Simulation summary

With transition-state theory on r2SCAN+rVV10, we obtain for bis(ethylcyclopentadienyl)ruthenium adsorbed on a full inhibitor layer of butylphosphonic acid (bound by BuPO3H2 → PC4H10O3* + ½ H2; 5.9 per nm²), less one molecule per cell, on bare Mo(110) (1.54 nm² cell, gas at 10 Pa) (remark: not checked against measurements; the reference layer relaxed to a lower form; with estimated vibrations) a lg θeq for molecular adsorption at 250 °C, with no reactions considered of -8.8.
Calculations on butyltrihydroxysilane adsorbed on methylated a-SiO2 (SiOCH model) with 2.8 Si-CH3 and 1.4 OH per nm² (1.45 nm² cell, gas at 10 Pa) with transition-state theory on ωB97M-V//r2SCAN+rVV10 (remark: not checked against measurements; one patch of a glass that a learned potential made; the slab may have a lower form) yield a lg θeq for molecular adsorption at 250 °C, with no reactions considered of -5.3.
Calculations on tetrakis(dimethylamido)hafnium adsorbed on a full inhibitor layer of aniline (bound by aniline + OH* → C6H6N* + H2O; 4.5 per nm²), less one molecule per cell, on amorphous Al2O3 with 7.2 OH/nm² (1.11 nm² cell, gas at 10 Pa) with transition-state theory on rev-vdW-DF2//r2SCAN+rVV10 (remark: not checked against measurements; one patch of a glass that a learned potential made; the slab has a lower form; with estimated vibrations) yield a lg θeq for molecular adsorption at 250 °C, with no reactions considered of -10.1.
With transition-state theory on rev-vdW-DF2//r2SCAN+rVV10, we obtain for tetrakis(dimethylamido)hafnium adsorbed on a full inhibitor layer of benzotriazole (bound by benzotriazole → C6H5N3*; 1.9 per nm²) on clean Ru(0001) surface (1.57 nm² cell, gas at 10 Pa) (remark: not checked against measurements; with estimated vibrations) a lg θeq for molecular adsorption at 250 °C, with no reactions considered of -9.3.
With transition-state theory on rev-vdW-DF2//r2SCAN+rVV10, we obtain for trimethoxy(propyl)silane adsorbed on clean (100) surface of TiN (1.16 nm² cell, gas at 10 Pa) (remark: not checked against measurements; crowded by its periodic images) a lg θeq for molecular adsorption at 250 °C, with no reactions considered of -0.6.
Calculations on MoOCl4 adsorbed on a full inhibitor layer of acetylacetone (enol) (bound by Hacac → C5H7O2* + ½ H2; 2.7 per nm²), less one molecule per cell, on clean W(110) surface (1.48 nm² cell, gas at 10 Pa) with transition-state theory on r2SCAN+rVV10 (remark: not checked against measurements; with estimated vibrations) yield a lg θeq for molecular adsorption at 400 °C, with no reactions considered of 0.0.
With transition-state theory on optB88-vdW//r2SCAN+rVV10, we obtain for tricarbonyl(trimethylenemethane)ruthenium adsorbed on a full inhibitor layer of HCOOH (bound by HCOOH + NH2* → CHO2* + NH3; 4.3 per nm²) on amorphous Si3N4 with 4.3 NH2 and 4.3 NH per 100 Å² of surface (1.16 nm² cell, gas at 10 Pa) (remark: not checked against measurements; one patch of a glass that a learned potential made; the slab has a lower form; with estimated vibrations) a lg θeq for molecular adsorption at 250 °C, with no reactions considered of -6.8.
Calculations on MoCl5 adsorbed on a full inhibitor layer of (dimethylamino)trimethylsilane (bound by SiMe3(NMe2) + H* → SiC3H9* + C2H7N; 2.5 per nm²) on amorphous HfO2 with 6.7 OH per nm² (1.19 nm² cell, gas at 10 Pa) with transition-state theory on r2SCAN+rVV10 (remark: not checked against measurements; one patch of a glass that a learned potential made; with estimated vibrations) yield a lg θeq for molecular adsorption at 400 °C, with no reactions considered of -8.0.